First-principles data

Q: What does PET-MAD (a learned potential, unrelaxed) give for a-Ti0.50Si0.50/Si (contact sample 10, dopant: In_Si, plane 2, site 2, NN: 4 Si)?
A: The impurity segregation energy from the bulk is -0.27 eV.

Q: What does PET-MAD (a learned potential, unrelaxed) give for S for Ge in the film (site 7, with 5 Ti and 2 Ge as neighbours) at a contact of amorphous Ti0.50(Si,Ge)0.50 on Si0.5Ge0.5, sample 1?
A: The impurity segregation energy from the bulk is -2.13 eV.

Q: What does PET-MAD (a learned potential, unrelaxed) give for a-Ti0.50Si0.50/Si (contact sample 10, dopant: B_Si, plane 3, site 2, NN: 4 Si)?
A: The impurity segregation energy from the bulk is 0.00293 eV.

Q: What does PET-MAD (a learned potential, unrelaxed) give for B in a void on the film side of the a-Ti0.50(Si,Ge)0.50/Si0.5Ge0.5 interface (sample 13, site 1, neighbors: 1 Ti)?
A: The impurity segregation energy from the bulk is 1.25 eV.

Task: estimate the PET-MAD (a learned potential, unrelaxed) result for selenium in place of silicon on the film side of the interface between amorphous Ti0.50(Si,Ge)0.50 and the underlying Si0.5Ge0.5 (site 1, surrounded by 4 Ti and 3 Si, sample 4).
Answer: impurity segregation energy from the bulk -1.45 eV

Task: estimate the HSE06 + SOC result for the S-on-Si substitution with 7 Ti and 1 Si neighbours in the film of the a-Ti0.50Si0.50-on-Si contact (site 3, sample 7).
Answer: impurity segregation energy from the bulk -2.43 eV and change in electron Schottky barrier height -0.0257 eV

Task: estimate the r2SCAN (VASP, relaxed) result for a-Pt0.50Si0.50/Si (contact sample 2, dopant: Sb_Si, plane 2, site 4, NN: 4 Si).
Answer: impurity segregation energy from the bulk -0.991 eV, change in electron Schottky barrier height -0.348 eV and volume change on adding the dopant 10.0 Å³

Q: What does PET-MAD (a learned potential, unrelaxed) give for a-Ti0.50Si0.50/Si (contact sample 3, dopant: As_Si, plane 4, site 1, NN: 4 Si)?
A: The impurity segregation energy from the bulk is 0.214 eV.